Calculated properties

formula & system & method & remark & result \\
\hline
amorphous InZnO_x (In/Zn = 1/2) & Zn atom (bonded to 4 O; 3.58 Å from the defect) at an O vacancy (charge 0; the missing O was bonded to 2 In and 1 Zn; nearest metals Zn at 1.6 Å, In at 1.7 Å, In at 1.8 Å, In at 3.3 Å and Zn at 3.6 Å) & LAK on r2SCAN geometries & such values missed their lab check; a learned potential made the glass & ⁶⁷Zn quadrupolar coupling constant C_Q -18.2 MHz \\
reactant complex of the gas-phase abstraction Ru(Me-amd)2(CO)2 + OH → Ru(CH3NC(CH2)NCH3)(Me-amd)(CO)2 + H2O & doublet; Me-amd: N,N'-dimethylacetamidinate & ωB97X-D3(BJ) & - & S − ΣS(free reactants) at 298 K, 1 bar -133.3 J/(mol K); d(N–O) of the additional bond between the reactants 2.28 Å; Mayer bond order for the additional inter-reactant N-O bond 0.27; overall charge on the first reactant's atoms by Hirshfeld (stockholder) partitioning 0.16 e; total spin population on the atoms of the first reactant 0.26 \\
AlN:Mg,Si (16.7 and 16.7 cat%, respectively), layered hexagonal structure with the layers fixed flat & film constrained in plane to the (0001) net of the wurtzite phase, equibiaxial strain +3%, alloy modeled by one Al$_{32}$Mg$_8$Si$_8$N$_{48}$ SQS & PBEsol & not checked against measurements & cell length a 3.220 Å; cell parameter c 4.267 Å \\
conversion of SiF$_2$(NHSiH$_3$)$_2$ and H$_2$O$_2$ to SiH$_3$(NH$_2$) and SiF$_2$(OOH)(NHSiH$_3$) in an aqueous medium & in pure water, 1 M undissociated molecules, continuum solvation only & DLPNO-CCSD(T)/CBS//B3LYP-D4 plus ωB97M-V/SMD solvation & checked against only a few measurements & Δ$_r$G(25 °C) -2.1 kJ mol⁻¹ \\